{"compound": "TiPtS2Se2", "space_group": "P2/m", "system": "on the lattice of ZrPtS2Se2", "method": "DFT-LDA", "calculated band gap Eg [eV]": 0.0}
{"compound": "tetragonal Cs3Rb2Br2I3", "space_group": "I4/mmm", "system": "+2.4% uniaxial strain along [001]", "method": "DFT (PBEsol)", "average Poisson strain [%]": -0.223}
{"compound": "ScAlN2", "space_group": "P4/mmm", "method": "rSCAN", "remark": "without LO-TO splitting", "highest-frequency Γ mode without LO–TO splitting [1/cm]": 655}
{"compound": "monoclinic W2MoReTe8", "space_group": "Pm", "method": "DFT-LDA", "average volume per atom [Å³/atom]": 25}